Calculated properties

Neutral interstitial Cu in disilicon dinitride oxide (Si2N2O) (space group Cmc2_1, no. 36) (30-atom cell, from the pure elements) was studied in PBEsol, where its defect formation enthalpy ΔH_f equals 4.08 eV.